First-principles data

[r²SCAN] Pt9Hf2Sc (P4/mmm, no. 123): real part of the relative permittivity at 633 nm = 19, imaginary permittivity ε″ at 633 nm = 39
[r²SCAN] Ga4Au3RhY2 (P-4m2, no. 115): real part of the relative permittivity at 633 nm = -2.7, imaginary permittivity ε″ at 633 nm = 15
[r²SCAN] Au5Ba6 (Immm, no. 71): real part of the relative permittivity at 633 nm = -2.5, imaginary permittivity ε″ at 633 nm = 5.5
[r²SCAN] Sm2CdGe2 (P4/mbm): real part of the relative permittivity at 633 nm = 14, imaginary permittivity ε″ at 633 nm = 20
[r²SCAN+rVV10] Sr4Ba2As3O2 (I4/mmm, no. 139): real part of the relative permittivity at 633 nm = 5.1, imaginary permittivity ε″ at 633 nm = 1.0
[r²SCAN] FeSiP6 (C2/m, no. 12): real part of the relative permittivity at 633 nm = 23, imaginary permittivity ε″ at 633 nm = 9.4
[r²SCAN] LaNi4P3 (P4/mmm): real part of the relative permittivity at 633 nm = -5.2, imaginary permittivity ε″ at 633 nm = 12
[r²SCAN] SrGa2H2 (P-3m1): real part of the relative permittivity at 633 nm = 9.4, imaginary permittivity ε″ at 633 nm = 12